{"formula": "CdSn2TeO8", "sg": "C2/m", "xc": "r2SCAN meta-GGA", "ΔH_f [eV per atom]": -1.50}
{"formula": "LaAcO2Te", "sg": "Pmmn", "xc": "r2SCAN+rVV10", "ΔH_f [eV per atom]": -3.33}
{"formula": "MoRuSi", "sg": "Pnma", "xc": "r2SCAN meta-GGA", "ΔH_f [eV per atom]": -0.40}
{"formula": "Pd3As2Se", "sg": "P63/mmc", "xc": "r2SCAN meta-GGA", "ΔH_f [eV per atom]": -0.30}
{"formula": "MgGeTeO6", "sg": "P42nm", "xc": "HSE06 hybrid DFT", "ΔH_f [eV per atom]": -1.64}
{"formula": "yttrium rhodium iridium telluride (Y2RhIrTe2)", "sg": "I-42d", "xc": "r2SCAN+rVV10", "ΔH_f [eV per atom]": -1.12}
{"formula": "BaAcScZrO6", "sg": "P1", "xc": "r2SCAN meta-GGA", "ΔH_f [eV per atom]": -3.69}
{"formula": "ordered PaGe0.5Si2.5", "sg": "P4/mmm", "xc": "r2SCAN meta-GGA", "ΔH_f [eV per atom]": -0.34}
{"formula": "tungsten iron boride (W2FeB2)", "sg": "Immm", "xc": "r2SCAN meta-GGA", "ΔH_f [eV per atom]": -0.36}
{"formula": "nickel manganese sulfide (Ni2MnS3)", "sg": "P63/mmc", "xc": "r2SCAN meta-GGA", "ΔH_f [eV per atom]": -0.67}
{"formula": "barium zinc oxide (Ba3Zn7O10)", "sg": "Pmmm", "xc": "r2SCAN meta-GGA", "ΔH_f [eV per atom]": -1.93}
{"formula": "ordered CdSb0.25P0.75", "sg": "P21", "xc": "r2SCAN+rVV10", "ΔH_f [eV per atom]": -0.09}